Relaxed structures from a DFT study of interstitial O at the threading mixed (a+c) dislocation in AlN (P63mc)

They can include metastable forms and reference structures, such as a clean host or a free molecule. Learned potentials proposed many of the starting structures, and made any amorphous part.

The host after the guest has left (336 Al and 336 N atoms), relaxed in r2SCAN:
672
Lattice="18.421 -18.8895 1.8583 18.7425 18.8895 -2.6399 0 0 9.9566" pbc="T T T"
N 22.893 11.647 -1.534
Al 27.494 7.208 -1.395
N 16.702 11.745 -1.444
N 19.832 11.694 -1.408
Al 25.937 9.837 -1.26
N 21.582 14.37 -1.259
N 15.438 14.492 -1.304
Al 13.485 9.929 -1.164
N 18.529 14.418 -1.211
Al 24.439 7.192 -1.075
Al 26.082 4.556 -1.042
Al 15.102 7.203 -1.006
Al 22.876 9.86 -0.992
Al 24.463 12.51 -1.008
Al 18.255 7.212 -0.885
Al 21.367 7.194 -0.909
Al 16.649 9.917 -0.934
Al 19.786 9.888 -0.882
Al 15.147 12.661 -0.897
N 20.412 17.103 -0.943
N 17.337 17.183 -0.893
Al 27.877 1.991 -0.783
Al 16.828 4.515 -0.804
Al 19.954 4.515 -0.775
Al 23.038 4.51 -0.848
Al 18.312 12.598 -0.767
Al 21.413 12.563 -0.805
Al 31.342 1.308 -0.707
Al 24.832 1.838 -0.694
Al 29.592 -0.539 -0.557
Al 34.48 1.022 -0.613
Al 18.67 1.819 -0.588
Al 21.756 1.815 -0.617
Al 20.119 15.289 -0.542
Al 17.092 15.357 -0.519
Al 26.622 -0.811 -0.438
N 31.843 4.669 -0.285
Al 18.941 18.031 -0.23
Al 28.469 -3.497 -0.119
Al 9.438 0.448 -0.066
Al 33.389 3.723 -0.078
N 7.088 4.4 -0.015
Al 6.554 0.774 0.065
Al 3.498 0.867 0.081
Al 13.168 -3.686 0.237
N 8.818 7.073 0.286
Al 5.424 3.529 0.395
N 29.048 4.55 0.385
N 10.367 9.864 0.416
Al 30.26 -6.332 0.469
N 10.368 4.26 0.472
N 27.449 7.213 0.481
N 8.714 -4.679 0.64
Al 8.615 3.422 0.602
N 11.956 7.109 0.638
N 25.898 9.862 0.623
Al 11.756 -6.382 0.715
Al 7.178 6.188 0.694
N 7.168 -7.291 0.801
N 26.076 4.524 0.84
N 24.421 7.191 0.812
N 13.502 9.96 0.752
N 32.762 -1.475 0.942
Al 30.619 3.68 0.869
Al 29.032 6.333 0.901
N 15.116 7.2 0.908
N 22.85 9.876 0.901
N 24.412 12.549 0.879
Al 10.249 -9.035 0.989
Al 10.267 -3.888 1.005
N 13.671 4.411 0.957
N 23.048 4.495 1.045
Al 10.352 6.111 1.03
N 18.262 7.211 1.019
N 21.364 7.193 0.987
Al 27.473 8.975 1.048
N 16.652 9.934 0.973
N 19.775 9.9 1.017
N 15.134 12.717 1.015
N 31.231 1.814 1.074
N 27.942 1.878 1.108
N 16.847 4.498 1.104
N 19.97 4.504 1.125
N 18.287 12.624 1.137
N 21.375 12.59 1.092
Al 8.739 -6.429 1.211
N 5.829 -4.587 1.18
N 24.861 1.803 1.207
Al 11.918 8.961 1.174
N 29.614 -0.65 1.326
N 34.465 1.111 1.29
N 12.495 1.61 1.327
N 15.598 1.764 1.308
N 18.691 1.801 1.314
N 21.778 1.797 1.284
Al 25.994 6.315 1.315
Al 13.477 11.804 1.349
Al 32.73 -3.247 1.351
Al 27.658 3.687 1.395
Al 13.548 6.255 1.409
Al 24.411 8.965 1.379
N 20.06 15.323 1.357
N 17.008 15.373 1.382
N 7.798 -1.978 1.507
N 20.503 -0.909 1.514
N 23.579 -0.909 1.485
N 26.642 -0.87 1.458
Al 12.154 3.436 1.536
Al 22.931 6.293 1.545
Al 15.061 9.028 1.458
N 4.739 -1.841 1.622
N 11.316 -1.333 1.636
N 14.343 -0.995 1.633
N 17.424 -0.917 1.56
Al 24.625 3.615 1.633
Al 16.706 6.316 1.594
Al 19.836 6.308 1.634
Al 18.215 9.012 1.589
Al 21.331 8.98 1.561
Al 22.914 11.638 1.554
Al 16.686 11.728 1.616
N 22.318 -14.396 1.717
N 19.205 -14.337 1.739
Al 7.389 -3.759 1.739
N 19.216 -3.614 1.74
N 22.298 -3.623 1.704
N 25.395 -3.61 1.738
Al 34.307 -0.698 1.679
Al 15.315 3.582 1.711
Al 21.548 3.606 1.744
Al 19.832 11.678 1.67
N 18.911 18.068 1.664
N 28.517 -3.568 1.788
N 9.41 0.48 1.796
Al 18.445 3.613 1.769
N 33.373 3.832 1.803
Al 21.572 14.347 1.828
Al 15.402 14.461 1.845
N 16.146 -14.265 1.901
N 24.064 -11.754 1.922
N 20.921 -11.692 1.872
N 22.527 -9.032 1.919
N 20.912 -6.322 1.859
N 24.024 -6.337 1.879
N 16.156 -3.634 1.86
Al 23.36 0.91 1.917
Al 26.462 0.967 1.855
Al 29.596 1.211 1.854
Al 18.512 14.389 1.881
Al 18.84 -17.966 1.976
N 17.825 -11.644 1.979
N 25.664 -9.058 2.027
N 19.414 -8.994 1.954
N 17.824 -6.308 1.956
N 27.152 -6.309 2.028
Al 4.414 -3.651 2
Al 31.172 -1.281 1.995
N 6.561 0.813 1.954
Al 14.121 0.833 2.007
N 3.513 0.896 1.979
Al 17.188 0.898 1.983
Al 20.27 0.905 1.961
Al 32.933 2.06 2.02
N 16.329 -8.978 2.135
N 13.141 -3.761 2.103
Al 28.237 -1.703 2.11
Al 20.403 17.077 2.136
Al 20.725 -15.296 2.227
N 14.763 -6.343 2.187
Al 18.999 -1.803 2.196
Al 22.075 -1.805 2.158
Al 25.156 -1.779 2.151
Al 11.169 0.518 2.179
Al 17.354 17.156 2.168
Al 17.655 -15.244 2.312
N 14.757 -11.606 2.265
N 30.296 -6.23 2.336
Al 15.935 -1.825 2.278
Al 9.49 -1.5 2.341
Al 6.355 -1.023 2.292
N 5.448 3.566 2.301
Al 22.458 -12.627 2.424
Al 17.719 -4.507 2.446
Al 20.778 -4.512 2.358
Al 23.869 -4.514 2.362
Al 26.985 -4.46 2.45
N 31.268 -3.172 2.399
Al 12.893 -1.971 2.397
Al 3.264 -0.924 2.359
Al 19.361 -12.58 2.458
Al 24.075 -9.951 2.54
Al 20.962 -9.91 2.506
N 13.252 -8.976 2.458
Al 19.382 -7.204 2.516
Al 22.471 -7.225 2.473
N 8.635 3.433 2.494
Al 17.884 -9.88 2.622
Al 25.59 -7.23 2.559
N 11.702 -6.346 2.593
N 7.208 6.21 2.602
Al 16.305 -12.532 2.657
N 11.714 -11.609 2.688
Al 27.208 -9.985 2.727
Al 16.328 -7.203 2.693
Al 14.705 -4.555 2.654
Al 8.193 1.588 2.656
Al 5.112 1.738 2.668
Al 2.029 1.807 2.68
N 30.431 3.817 2.664
Al 28.714 -7.195 2.812
Al 30.016 -4.411 2.83
N 10.138 -3.662 2.773
N 28.935 6.385 2.781
Al 14.825 -9.856 2.889
N 10.195 -9.006 2.868
Al 31.964 4.691 2.869
N 27.411 8.978 2.934
Al 13.283 -7.214 3.016
Al 7.091 4.363 3.049
N 10.409 6.115 2.952
Al 13.278 -12.508 3.054
N 8.682 -6.37 3.089
Al 11.696 -4.559 3.107
N 11.959 8.951 3.09
N 32.583 -3.144 3.238
N 25.925 6.296 3.204
Al 11.777 -9.87 3.281
N 27.523 3.649 3.259
N 13.577 6.242 3.32
Al 8.788 7.064 3.349
N 24.365 8.956 3.268
N 13.517 11.806 3.267
N 12.135 3.448 3.427
N 22.883 6.272 3.439
N 15.08 9.028 3.369
N 22.891 11.648 3.444
Al 10.255 -7.261 3.459
N 24.548 3.577 3.525
Al 29.059 4.654 3.475
N 16.701 6.305 3.5
N 19.808 6.294 3.534
N 18.211 9.015 3.492
N 21.307 8.977 3.458
Al 10.345 9.873 3.486
N 16.699 11.751 3.524
N 7.286 -3.671 3.604
N 34.338 -0.671 3.575
N 15.293 3.563 3.618
N 21.496 3.575 3.643
Al 10.406 4.285 3.555
Al 27.475 7.236 3.584
N 19.828 11.695 3.57
N 31.338 -0.568 3.695
N 29.514 1.226 3.747
N 18.41 3.59 3.672
Al 11.936 7.116 3.699
Al 25.93 9.847 3.718
N 21.576 14.37 3.721
N 15.386 14.507 3.741
Al 8.836 -4.636 3.759
N 23.313 0.87 3.818
N 26.416 0.923 3.753
Al 13.475 9.948 3.809
N 18.511 14.416 3.781
N 18.846 -17.931 3.877
Al 7.22 -7.277 3.897
N 4.343 -3.605 3.89
N 14.094 0.799 3.902
N 17.152 0.866 3.882
N 20.227 0.872 3.861
N 33.001 2.056 3.914
Al 26.068 4.559 3.936
Al 24.432 7.195 3.903
N 28.239 -1.749 4.012
Al 13.647 4.451 4.018
Al 15.1 7.206 3.972
Al 16.646 9.92 4.042
Al 22.873 9.862 3.987
Al 24.46 12.513 3.971
N 20.416 17.098 4.037
N 20.743 -15.268 4.128
N 18.959 -1.835 4.094
N 22.041 -1.838 4.059
N 25.134 -1.817 4.051
N 11.15 0.55 4.054
Al 23.035 4.509 4.13
Al 18.253 7.213 4.093
Al 21.365 7.194 4.069
Al 19.784 9.889 4.096
Al 15.133 12.649 4.085
N 17.349 17.167 4.071
N 17.664 -15.202 4.204
N 15.894 -1.862 4.174
Al 32.798 -1.49 4.169
N 9.43 -1.386 4.242
N 6.298 -0.967 4.193
Al 27.9 2 4.165
Al 16.827 4.516 4.174
Al 19.953 4.515 4.203
Al 18.305 12.597 4.215
Al 21.41 12.563 4.174
N 22.472 -12.603 4.326
Al 5.846 -4.611 4.278
N 17.678 -4.533 4.338
N 20.751 -4.535 4.257
N 23.86 -4.537 4.266
N 12.874 -2.025 4.275
N 3.215 -0.879 4.257
Al 31.369 1.244 4.295
Al 24.841 1.835 4.285
N 19.364 -12.557 4.353
N 20.958 -9.901 4.404
N 24.089 -9.943 4.446
N 19.358 -7.211 4.411
N 22.465 -7.232 4.375
N 27.012 -4.48 4.371
Al 29.572 -0.56 4.446
Al 34.51 1.058 4.356
Al 12.497 1.675 4.398
Al 15.582 1.793 4.383
Al 18.671 1.819 4.39
Al 21.759 1.814 4.361
Al 20.106 15.287 4.439
N 16.297 -12.495 4.542
N 17.866 -9.867 4.513
N 25.609 -7.238 4.47
N 14.643 -4.587 4.537
Al 26.644 -0.831 4.534
N 8.144 1.655 4.547
Al 17.037 15.353 4.453
Al 17.357 -16.999 4.597
N 27.243 -9.987 4.641
N 16.288 -7.209 4.58
Al 7.748 -2.052 4.608
Al 17.41 -0.893 4.638
Al 20.486 -0.89 4.592
Al 23.565 -0.886 4.566
N 1.998 1.847 4.578
N 5.076 1.785 4.567
N 28.773 -7.202 4.723
N 30.12 -4.443 4.695
Al 4.716 -1.874 4.701
Al 11.288 -1.215 4.732
Al 14.331 -0.953 4.709
N 31.924 4.737 4.732
Al 18.942 18.024 4.747
Al 19.241 -14.363 4.821
Al 22.338 -14.422 4.792
N 14.795 -9.839 4.772
Al 19.207 -3.595 4.82
Al 22.285 -3.604 4.781
Al 25.389 -3.58 4.81
N 13.251 -12.447 4.932
N 13.227 -7.232 4.899
Al 20.907 -6.308 4.937
Al 16.157 -3.607 4.945
Al 9.44 0.447 4.912
Al 33.416 3.724 4.905
Al 16.202 -14.29 4.994
Al 24.058 -11.762 4.992
Al 20.935 -11.702 4.951
Al 19.426 -8.99 5.036
Al 22.522 -9.027 4.994
Al 17.832 -6.292 5.04
Al 24.01 -6.32 4.953
N 11.61 -4.636 4.974
Al 28.551 -3.507 4.998
Al 6.557 0.774 5.044
N 7.091 4.403 4.963
Al 17.864 -11.652 5.067
Al 25.645 -9.051 5.097
Al 27.141 -6.276 5.093
Al 3.504 0.868 5.059
N 11.728 -9.868 5.161
Al 16.362 -8.968 5.224
Al 13.168 -3.684 5.215
N 10.194 -7.282 5.338
Al 14.786 -6.32 5.281
N 28.963 4.663 5.33
N 8.822 7.079 5.265
Al 14.822 -11.602 5.351
Al 30.281 -6.136 5.446
Al 5.427 3.53 5.373
N 10.381 9.886 5.4
N 10.369 4.261 5.451
N 27.43 7.248 5.467
Al 13.299 -8.982 5.552
N 8.713 -4.675 5.619
Al 8.617 3.423 5.58
N 11.956 7.11 5.618
N 25.889 9.875 5.603
Al 11.756 -6.377 5.692
Al 30.559 3.934 5.687
Al 7.181 6.192 5.672
N 13.503 9.951 5.73
Al 11.77 -11.618 5.78
N 7.165 -7.285 5.779
N 26.054 4.545 5.817
N 24.41 7.2 5.79
N 13.671 4.411 5.935
Al 29.012 6.407 5.898
N 15.116 7.198 5.885
N 22.846 9.881 5.879
N 24.407 12.555 5.859
Al 10.243 -9.025 5.964
Al 10.266 -3.884 5.983
N 32.729 -1.53 6.035
N 23.041 4.499 6.024
Al 10.353 6.113 6.008
N 18.262 7.209 5.997
N 21.361 7.195 5.965
Al 27.464 9.001 6.033
N 16.656 9.928 5.95
N 19.774 9.902 5.996
N 15.15 12.67 5.99
N 27.934 1.942 6.054
N 16.847 4.498 6.082
N 19.968 4.504 6.103
Al 11.921 8.964 6.149
N 18.282 12.621 6.119
N 21.371 12.593 6.071
Al 8.736 -6.424 6.189
N 5.826 -4.585 6.158
N 31.423 1.354 6.2
N 24.861 1.812 6.183
Al 32.453 -3.32 6.29
N 29.563 -0.586 6.306
N 34.52 1.071 6.26
N 12.496 1.61 6.305
N 15.598 1.764 6.286
N 18.691 1.802 6.292
N 21.779 1.798 6.262
Al 25.981 6.331 6.294
Al 13.495 11.791 6.303
N 20.035 15.322 6.335
N 16.929 15.37 6.344
N 26.65 -0.854 6.43
Al 27.636 3.736 6.373
Al 13.548 6.256 6.387
Al 15.064 9.025 6.431
Al 24.405 8.972 6.358
N 17.354 -16.961 6.493
N 7.798 -1.977 6.486
N 17.425 -0.917 6.538
N 20.505 -0.908 6.492
N 23.583 -0.907 6.464
Al 12.154 3.437 6.513
Al 22.926 6.296 6.524
Al 21.329 8.982 6.54
Al 22.91 11.642 6.533
N 4.74 -1.842 6.601
N 11.317 -1.333 6.614
N 14.343 -0.995 6.611
Al 24.616 3.622 6.611
Al 16.707 6.315 6.572
Al 19.835 6.308 6.612
Al 18.216 9.01 6.567
Al 16.689 11.721 6.6
Al 19.829 11.681 6.649
N 18.881 18.057 6.644
N 22.323 -14.394 6.695
N 19.215 -14.331 6.716
Al 7.386 -3.757 6.718
N 19.22 -3.612 6.718
N 22.305 -3.621 6.682
N 25.416 -3.604 6.714
Al 34.347 -0.735 6.667
Al 15.315 3.582 6.69
Al 18.444 3.613 6.747
Al 21.545 3.606 6.722
Al 15.285 14.45 6.741
N 20.916 -6.32 6.837
N 16.158 -3.632 6.838
Al 31.316 -0.492 6.761
N 9.411 0.48 6.773
Al 26.469 0.986 6.817
N 33.398 3.782 6.774
Al 18.467 14.395 6.843
Al 21.557 14.351 6.804
N 16.16 -14.259 6.879
N 24.068 -11.75 6.9
N 20.926 -11.689 6.85
N 19.418 -8.992 6.933
N 22.531 -9.029 6.897
N 17.828 -6.305 6.934
N 24.032 -6.334 6.858
N 28.574 -3.497 6.896
N 6.563 0.813 6.933
Al 20.271 0.905 6.939
Al 23.363 0.912 6.893
Al 29.561 1.371 6.855
Al 18.852 -17.959 6.952
N 17.832 -11.64 6.959
N 25.669 -9.051 7.006
N 27.172 -6.293 7.004
Al 4.409 -3.65 6.979
Al 14.121 0.834 6.985
N 3.519 0.894 6.958
Al 17.188 0.898 6.961
Al 33.03 2.011 7.017
N 16.337 -8.97 7.113
N 13.142 -3.759 7.08
Al 22.079 -1.803 7.135
Al 25.168 -1.771 7.123
Al 28.262 -1.644 7.116
Al 20.385 17.077 7.113
Al 20.732 -15.294 7.205
N 14.775 -11.583 7.237
N 14.766 -6.339 7.164
Al 19.001 -1.802 7.174
Al 11.17 0.519 7.158
Al 17.313 17.143 7.155
Al 17.67 -15.234 7.292
Al 20.783 -4.51 7.336
Al 23.882 -4.509 7.336
Al 15.936 -1.824 7.256
Al 9.489 -1.498 7.32
Al 6.354 -1.023 7.271
Al 3.264 -0.925 7.338
N 5.449 3.565 7.28
Al 19.366 -12.577 7.437
Al 22.461 -12.625 7.403
N 13.258 -8.969 7.437
N 30.357 -6.149 7.395
Al 17.721 -4.505 7.424
Al 27.018 -4.446 7.431
Al 12.894 -1.971 7.375
Al 20.965 -9.908 7.484
Al 24.08 -9.947 7.517
Al 19.384 -7.202 7.494
Al 22.476 -7.222 7.45
Al 25.604 -7.22 7.533
N 8.636 3.433 7.474
N 30.43 3.669 7.455
Al 16.31 -12.526 7.633
Al 17.888 -9.876 7.6
N 11.704 -6.343 7.571
Al 14.706 -4.552 7.632
Al 8.194 1.588 7.635
Al 5.114 1.737 7.647
N 7.206 6.208 7.58
N 11.718 -11.592 7.664
Al 27.218 -9.972 7.699
Al 16.332 -7.198 7.672
Al 2.036 1.805 7.659
N 10.193 -8.998 7.845
Al 28.747 -7.153 7.764
N 10.138 -3.659 7.753
Al 31.955 4.598 7.811
N 28.965 6.326 7.779
Al 14.835 -9.841 7.869
N 10.408 6.115 7.931
N 27.42 8.962 7.916
Al 13.305 -12.444 8.048
Al 13.285 -7.208 7.995
Al 30.215 -4.313 7.989
Al 7.091 4.362 8.027
N 8.68 -6.366 8.068
Al 11.697 -4.557 8.085
N 32.114 -3.478 8.109
N 11.958 8.953 8.07
N 27.541 3.649 8.243
N 25.929 6.293 8.18
N 24.367 8.954 8.247
N 13.53 11.799 8.227
Al 11.778 -9.853 8.257
N 13.577 6.242 8.297
Al 8.785 7.06 8.326
N 15.084 9.024 8.345
Al 10.255 -7.254 8.437
N 12.135 3.448 8.405
N 22.886 6.273 8.419
N 21.309 8.977 8.436
N 34.274 -0.736 8.535
N 24.553 3.581 8.504
Al 10.405 4.283 8.533
Al 29.137 4.563 8.476
N 16.702 6.304 8.478
N 19.809 6.293 8.513
N 18.213 9.013 8.471
Al 10.33 9.849 8.462
N 7.282 -3.669 8.584
N 31.311 -0.517 8.621
N 15.293 3.563 8.596
N 21.497 3.576 8.622
Al 8.834 -4.633 8.737
N 26.399 0.933 8.723
N 29.474 1.242 8.718
N 18.41 3.59 8.651
Al 11.935 7.112 8.678
N 20.225 0.872 8.839
N 23.307 0.872 8.795
N 18.864 -17.939 8.855
Al 7.215 -7.268 8.878
N 4.332 -3.603 8.869
N 14.093 0.799 8.88
N 17.151 0.865 8.86
N 33.02 2.047 8.886
N 22.036 -1.838 9.036
N 25.126 -1.814 9.027
N 28.217 -1.696 9.015
Al 32.666 -1.579 9.034
N 11.149 0.55 9.033
Al 13.647 4.45 8.996
N 20.747 -15.27 9.107
N 18.957 -1.836 9.072
N 17.674 -15.211 9.186
N 20.745 -4.536 9.234
N 23.845 -4.538 9.24
N 15.893 -1.864 9.152
N 9.427 -1.385 9.22
N 6.292 -0.967 9.172
N 3.202 -0.88 9.236
N 19.363 -12.559 9.332
N 22.471 -12.604 9.304
Al 5.839 -4.606 9.257
N 17.674 -4.536 9.317
N 26.955 -4.499 9.333
N 12.873 -2.027 9.254
N 20.956 -9.902 9.383
N 24.086 -9.945 9.423
N 19.355 -7.213 9.39
N 22.46 -7.234 9.353
N 25.601 -7.243 9.444
Al 12.496 1.674 9.376
Al 15.582 1.793 9.361
N 16.292 -12.507 9.518
N 17.863 -9.872 9.492
N 14.642 -4.59 9.515
Al 23.558 -0.884 9.542
N 8.141 1.655 9.525
N 5.072 1.784 9.545
Al 17.381 -17.013 9.58
N 27.237 -9.991 9.615
N 16.284 -7.216 9.56
Al 7.744 -2.05 9.586
Al 17.408 -0.894 9.616
Al 20.483 -0.89 9.571
N 1.989 1.843 9.558
N 28.749 -7.208 9.683
Al 4.707 -1.872 9.679
Al 11.286 -1.216 9.71
Al 14.329 -0.954 9.688
Al 19.244 -14.366 9.802
Al 22.339 -14.423 9.77
N 14.789 -9.86 9.755
Al 19.203 -3.597 9.799
Al 22.275 -3.604 9.758
Al 25.361 -3.578 9.788
N 13.246 -12.499 9.92
Al 20.934 -11.703 9.93
N 13.226 -7.24 9.878
Al 20.903 -6.31 9.915
Al 24.003 -6.321 9.929
Al 16.155 -3.609 9.924
Al 16.207 -14.304 9.973
Al 24.056 -11.764 9.97
Al 17.859 -11.658 10.045
Al 19.423 -8.993 10.015
Al 22.519 -9.029 9.972
Al 17.829 -6.296 10.019
N 11.611 -4.64 9.952
N 11.73 -9.888 10.138
Al 25.639 -9.055 10.073
Al 27.114 -6.28 10.074
Al 16.356 -8.978 10.204
Al 14.815 -11.629 10.341
N 10.196 -7.29 10.316
Al 14.784 -6.324 10.26
Al 13.298 -8.992 10.532
Al 11.782 -11.638 10.772
N 17.335 -16.984 11.475
